Computed values

monoclinic PtTeSe₄ (space group C2/m) by r²SCAN+rVV10 → cell volume per atom 24.7 Å³ per atom
corundum-type V2O3 (space group R-3c) by PBEsol+SOC → magnetic moment per atom 0.48 μB/atom
monoclinic Ge₅Si₃ (space group Cm), biaxially strained by -1% in the (010) plane by PET-OMat-S (machine-learned potential) → cell volume per atom 22.0 Å³ per atom
triclinic VMoS₃Se (space group P1) by PBEsol+DMFT → largest persistent d-electron local moment in the paramagnet 0.273 μ_B, largest unscreened (instantaneous) d-shell local moment 1.804 μ_B, mass enhancement m*/m 1.220
orthorhombic GaAl₂Sb₃ (space group Imm2) by PET-OMAD-S (machine-learned potential) → cell volume per atom 28.9 Å³ per atom
Zn2AsN3 (space group Cmc21) by r²SCAN+D4 → orientationally averaged electronic relative permittivity εr,∞ 5.718, polarization-averaged long-wavelength refractive index 2.391
rhombohedral CdZn₄Se₄Te (space group R3m), at 1.5 GPa by LDA → computed bandgap 0.00 eV
cubic LiNbOsSn (space group F4̄3m) by PBEsol → electron effective mass m* 0.36 mₑ
triclinic ZnPSe₂S (space group P1̄) by r²SCAN+D3(BJ) → lowest zone-center optical phonon frequency (negative if imaginary) 49.96 1/cm
tetragonal SnGeSi₆ (space group P4̄2m), biaxially strained by -1.2% in the (001) plane by r2SCAN → E_strained − E_unstrained 3.244 meV per atom, average in-plane normal stress (+ tensile, − compressive) -1.969 GPa
orthorhombic In₂AlP₃ (space group Cmc2₁) by r2SCAN → cell volume per atom 23.8 Å³ per atom
tetragonal HfV₂N (space group P4/nmm), using the HfTa₂N cell parameters by r2SCAN (remark: doubtful) → near-Fermi-level density of states (DOS, window half-width ≈ 0.2 eV) 0.542 states/eV per atom, spin polarization around the Fermi energy -4.37 %, largest local magnetic moment (spin contribution) 1.905 μ_B
Heusler MnCo₂Si (space group Fm3̄m), biaxially strained by +0.5% in the (001) plane by r2SCAN → lowest zone-center optical phonon frequency (negative if imaginary) 269.5 1/cm
L12 ZrPt3 (space group Pm-3m) by MS-PBEl → near-Fermi-level density of states (DOS, window half-width ≈ 0.2 eV) 0.126 states/eV per atom
orthorhombic SrMg₂Zr₂O₇ (space group Imm2) by PBEsol → bulk modulus B 147 GPa
tetragonal YFe₂Ga₂C (space group P4/mmm) by HSE06 → E_f 0.03 eV atom⁻¹